amorphous InGaZnO4 quenched at 270 K/ps, In atom (bonded to 5 O; 3.67 Å from the defect) at interstitial H (charge -1; as H on metal; nearest metals Zn at 1.7 Å, In at 1.8 Å, Zn at 2.9 Å, Ga at 3.2 Å and In at 3.4 Å)
functional: LAK on r²SCAN geometries
remark: such values missed their lab check, which had only other elements; a learned potential made the glass; usually not the lowest form at this charge; includes a lasting rearrangement of the glass
nuclear quadrupole interaction constant C_Q(¹¹⁵In): 273 MHz